gaseous GaCpCl2, name: dichloro(cyclopentadienyl)gallium
functional: ωB97M-V//ωB97X-D3(BJ)
energy of the rearranged cation relative to the cation at the neutral geometry: -0.73 eV

a-Al2O3 between two TaN(001) contacts (4.8 extra O/nm²), Al atom (bonded to 4 O at 1.85 to 1.99 Å; 1.6 Å from the defect's centre; 3.1 Å into the amorphous Al2O3 from the electrode's outer plane) at an O vacancy (2.0 Å into the amorphous Al2O3 from the electrode's outer plane) in a stack
functional: r2SCAN ΔSCF
remark: atoms' shifts narrowly missed their lab check; one small model of the interface; the stack has a lower, rebuilt form; a lower structure may be missing; the frozen core made Al's shifts 12% off in test molecules
Al 2p BE shift vs. the same atom without the defect: -1.23 eV

InGaZnO4 (amorphous), metal with a share of the trapped electrons at interstitial H (charge -1; with two electrons trapped on metals)
functional: r2SCAN ΔSCF
remark: not checked against measurements; a learned potential made the glass; without the cell's charged background, about 0.2 eV higher per unit of positive charge; some sites may ionize in a larger cell; some sites aren't minima in HSE06; most sites include a lasting rearrangement of the glass; most sites are probably less stable than at charge +1
mean In 3d core-level binding-energy shift over the 14 sites bonded to 5 O (relative to the In mean in the defect-free film): -0.46 eV
mean shift in Zn 2p core-electron binding energy (ΔCEBE) across 23 sites where the atom is zinc, measured from that element's average in the defect-free film: -0.12 eV
ΔE_B(Zn 2p) relative to the Zn average in the defect-free film (minimum of 23 Zn sites): -0.87 eV
highest Zn 2p core-level shift among 23 Zn sites, relative to the mean Zn 2p binding energy of the defect-free film: 0.27 eV
mean Zn 2p core-level binding-energy shift over the 19 sites bonded to 3 O (relative to the Zn mean in the defect-free film): -0.16 eV
mean Zn 2p core-level binding-energy shift over the 3 sites bonded to 4 O (relative to the Zn mean in the defect-free film): 0.03 eV

otherwise H-covered Si(001)-2×1, band of the Si-H stretch of SiH bonded to Cl and two Si (one mode per cell) at the reacting site before the step Cl* + H* → HCl(g) (with one atom from each of two neighbouring top atoms that aren't dimerised (SiH-Cl and GeH-H); each site atom also has an outer H), 2.4 nm² cell
functional: GGA-PBEsol
harmonic vibrational wavenumber ν̃: 2056 cm-1